DFT results

ScLa4Te5 in I4/mmm was studied in r²SCAN+rVV10, where its E_form equals -1.69 eV/atom.
Within DFT-r2SCAN, Be2TiScSi2 in P-3m1 is found to have an E_form of -0.58 eV/atom.
AuNi2Ca6 in Immm was studied in DFT-r2SCAN, where its E_form equals -0.20 eV/atom.
PtRhRuTi in Pmmm was studied in DFT-r2SCAN, where its E_form equals -0.66 eV/atom.
Within r²SCAN+rVV10, Ce2PbBr8 in C2/m is found to have an E_form of -1.84 eV/atom.
Within DFT-r2SCAN, RhZn6 in Fm-3m is found to have an E_form of -0.21 eV/atom.
SnU3Cs3S8 in R-3m was studied in r²SCAN+rVV10, where its E_form equals -1.60 eV/atom.
UK2Cl4F2 in P-1 was studied in r²SCAN+U, where its E_form equals -2.69 eV/atom.
RbBaN3H6 in C2/c was studied in DFT-r2SCAN, where its E_form equals -0.54 eV/atom.
ScPtRa2O6 in Fm-3m was studied in DFT-r2SCAN, where its E_form equals -2.42 eV/atom.
Within DFT-r2SCAN, InZnPd2 in P4/mmm is found to have an E_form of -0.55 eV/atom.
double perovskite WCdBa2O6 was studied in DFT-r2SCAN, where its E_form equals -2.64 eV/atom.
VRbCl5 in Imm2 was studied in r²SCAN+U+rVV10, where its E_form equals -1.46 eV/atom.
Within r²SCAN+U, NpLi2Cs3Br9 in P-3m1 is found to have an E_form of -1.87 eV/atom.
Within DFT-r2SCAN, AgNaK2F6 in Fm-3m is found to have an E_form of -2.35 eV/atom.
Ga2Cr in P4/mmm was studied in DFT-r2SCAN, where its E_form equals -0.08 eV/atom.
MgSb3 in Cmcm was studied in r²SCAN+rVV10, where its E_form equals -0.08 eV/atom.
Within DFT-r2SCAN, In2Ag2Sr in I4/mmm is found to have an E_form of -0.32 eV/atom.
Within r²SCAN+rVV10, CuRb3Te2 in R-3c is found to have an E_form of -0.90 eV/atom.
Fr2S2O6 in P63mc was studied in DFT-r2SCAN, where its E_form equals -1.75 eV/atom.
Within r²SCAN+rVV10, C24H12Cl4N4O2S8 in P-1 is found to have an E_form of 0.02 eV/atom.
Au9Ag2Ge in P4/mmm was studied in DFT-r2SCAN, where its E_form equals 0.02 eV/atom.
Within r²SCAN+rVV10, Rb2Y2SeS3 in P3m1 is found to have an E_form of -2.14 eV/atom.
Within DFT-r2SCAN, Zn3AgLa6 in P21/m is found to have an E_form of -0.23 eV/atom.